Computed values

the TiAl<sub>2</sub> (1 0 0) surface (Cmmm) (5.9 Å slab) was studied in GGA-PBEsol, where its surface energy per unit area equals 1.90 J m-2. the Li<sub>2</sub>HCl (11-20) surface (R-3m) (8.3 Å slab) was studied in PET-MAD-S 1.6 (machine-learned potential), where its surface energy per unit area equals 0.35 J m-2. the VNbC<sub>2</sub> (10-10) surface (R-3m) (3.5 Å slab) was studied in PET-MAD-S 1.6 (machine-learned potential), where its surface energy per unit area equals 2.83 J m-2. When Mo (bcc, Im-3m) is measured, the mean surface energy is 2.2 J/m². Within GGA-PBE, the (110) surface of Mo (Im-3m) (6.7 Å film) is found to have a surface energy per unit area of 2.92 J m-2.